DFT results

Compound  Symmetry  System  Theory  Result
rhombohedral B₆Ba₇HfO₁₈  R3̄  -  DFT (r2SCAN)  volume per atom 15.1 Å3/atom
InAl3As4  I-42m  (102) surface  r²SCAN+rVV10  ionization potential 5.54 eV
orthorhombic NdScTe₆  Pmmn  -  r²SCAN+rVV10, for the best-conducting or the mean polarisation  lowest plasmon energy for the most conductive or the average polarisation 16.41 eV
wurtzite boron arsenide  -  carriers: holes  a model fitted to full electron-phonon transport (PBEsol, on bands fitted to HSE06's, with spin-orbit coupling)  optimal orientation-averaged p-type S²σ from a model fitted to full e-ph matrix elements 100 μW/(cm K²)